First-principles data

Task: estimate the rSCAN result for RuFeCoGa (F-43m, No. 216).
Answer: density of states within about 0.4 eV of the Fermi level 0.587 states/eV per atom, spin polarisation near the Fermi level -21.77 % and largest spin moment on one atom 3.011 μB

Q: What does r²SCAN give for a Sc2Co2Si(100) slab (Immm, No. 71) (film thickness 5.6 Å)?
A: The surface energy is 1.91 J/m².

Task: estimate the N12 result for a neutral Zr antisite on the Nb site (Zr_Nb) in Zr2TiNbN4 (P-6m2, No. 187) (vs. pure elements, 72 atoms/cell) (remark: doubtful: it includes the strain energy of another functional's geometry).
Answer: defect formation energy -1.18 eV

Q: What does HSE give for a Zr4RuRh(110) slab (P4/mmm, No. 123) (film thickness 4.6 Å)?
A: The work function is 3.76 eV.

Q: What does vdW-DF-C09 give for Cu4Zr2TeS5 (Cm, No. 8) (remark: doubtful: the gap is so narrow that the bands may be crossed or inverted)?
A: The computed band gap is 0.14 eV.

Task: estimate the r2SCAN+SOC result for neutral He at an interstitial site (He_i) in Pd9CuBi2 (P4/mmm, No. 123) (calculated in a cell of 24 atoms).
Answer: density of states within about 0.4 eV of the Fermi level 0.547 states/eV per atom

Task: estimate the GGA-PBEsol result for Pd2Pt2Ni4Si3Ge (Pm, No. 6).
Answer: volume 12.7 Å³ per atom

Task: estimate the HSE result for Hf3NbCN2 (I4mm, No. 107).
Answer: computed band gap 0.00 eV

Q: What does optPBE-vdW give for a neutral Ni antisite on the Ge site (Ni_Ge) in CaNiRuGe2 (I-4m2, No. 119) (vs. pure elements, 25 atoms/cell) (remark: doubtful: it includes the strain energy of another functional's geometry)?
A: The defect formation energy is 1.28 eV.

Q: What does BLYP give for a Ti3FeIr2(101) slab (P4/mmm, No. 123) (film thickness 5.6 Å) (remark: doubtful)?
A: The density of states within about 0.2 eV of the Fermi level is 0.679 states/eV per atom.

Task: estimate the HSE result for Mo replacing Ta (Mo_Ta) in MgSc2TaN4 (P2/m, No. 10) (1 in every 4 substituted).
Answer: substitution energy 2.19 eV

Task: estimate the vdW-DF result for a neutral La antisite on the Ni site (La_Ni) (6-fold site) in LaZrNi8B2 (P6/mmm, No. 191) (vs. pure elements, 36 atoms/cell) (remark: doubtful: it includes the strain energy of another functional's geometry).
Answer: defect formation energy 3.12 eV

Q: What does AM05 give for hexagonal Ni3N?
A: The density of states within about 0.4 eV of the Fermi level is 0.723 states/eV per atom.

Task: estimate the r²SCAN result for a neutral vacant Se site (Va_Se) in TaNb4Se2S2 (C2/m, No. 12) (calculated in a cell of 27 atoms).
Answer: density of states within about 0.4 eV of the Fermi level 0.546 states/eV per atom

Task: estimate the HSE result for a fluorite-type PtSn2(110) slab (film thickness 4.6 Å) (remark: doubtful).
Answer: work function 4.44 eV

Q: What does B1WC give for Lu replacing La (Lu_La) in LiLa2FeO6 (R-3, No. 148) (1 in every 8 substituted) (remark: not the ground state)?
A: The computed widest gap near the Fermi level is 2.172 eV, the computed gap between filled and empty levels is 2.172 eV, the net spin moment of the cell is 12 μB and the largest spin moment on one atom is 2.562 μB.

Q: What does HSE give for a Ca3Mg2Al(110) slab (P4/mmm, No. 123) (film thickness 8.1 Å) (remark: doubtful: it includes the strain energy of another functional's geometry)?
A: The surface energy is 0.67 J/m².

Q: What does HSE give for KZrTe2 (R3m, No. 160)?
A: The density of states within about 0.4 eV of the Fermi level is 0.446 states/eV per atom.

Q: What does r²SCAN give for a neutral vacant C site (Va_C) in Ca2Ni2GaC (Immm, No. 71) (calculated in a cell of 24 atoms)?
A: The density of states within about 0.4 eV of the Fermi level is 0.451 states/eV per atom.

Q: What does GGA-PBEsol give for a neutral Ge vacancy in TiRuFeGe (F-43m) (32-atom cell) (remark: doubtful: the moment doesn't fit the electron count, so bands are partly filled on this k-mesh)?
A: The net spin moment of the cell is 2.703 μB and the largest spin moment on one atom is 0.538 μB.

Q: What does PET-MAD-S 1.6 (machine-learned potential) give for an In4AlP2Sb3(100) slab (C2, No. 5) (film thickness 4.9 Å)?
A: The surface energy is 0.77 J/m².

Q: What does HLE16 give for B5P2AsBiSb (P1, No. 1)?
A: The mean electron mass is 0.33 electron masses.

Q: What does LDA give for Hf3Ti4C2N5 (R3m, No. 160)?
A: The density of states within about 0.4 eV of the Fermi level is 0.336 states/eV per atom.

Q: What does r²SCAN give for the (11-20) surface of NiAs-type MgSe (P63/mmc) (11.5 Å film)?
A: The surface energy is 0.64 J/m².

Task: estimate the HSE result for Li replacing Cu (Li_Cu) (site 2 of 3) in Y6CoCu5 (C2/m, No. 12) (1 in every 10 substituted).
Answer: substitution energy 0.59 eV

Task: estimate the r²SCAN result for CaMnIn5 (P4/mmm, No. 123).
Answer: lattice constant a 4.706 Å and lattice constant c 7.674 Å

Q: What does HSE give for an Y5SnSe4(100) slab (I4/m, No. 87) (film thickness 18.3 Å) (remark: doubtful: it includes the strain energy of another functional's geometry)?
A: The surface energy is 0.72 J/m².

Task: estimate the HSE result for a NiWO4(110) slab (P2/c, No. 13) (film thickness 7.1 Å) (remark: not the ground state).
Answer: ionization potential 8.72 eV

Q: What does GGA-PBEsol give for CdSnS2 (P6_3mc, No. 186)?
A: The hole mass (harmonic mean over directions) is 0.916 m_e, the shear modulus (Hill average) is 10.99 GPa, the Young's modulus (Hill average) is 30.25 GPa, the elastic constant C11 is 51.13 GPa and the elastic constant C12 is 35.69 GPa.

Task: estimate the GGA-PBEsol result for a Ca3SiO4Br2(010) slab (P-1, No. 2) (film thickness 14.6 Å).
Answer: surface energy 0.48 J/m²

Q: What does r2SCAN+rVV10 give for an In2SnO5(001) slab (Cmcm, No. 63) (film thickness 5.2 Å)?
A: The ionization potential is 5.75 eV.

Task: estimate the LDA result for a Mg2Cd2S3Te(11-20) slab (P3m1, No. 156) (film thickness 6.3 Å).
Answer: electron affinity 3.69 eV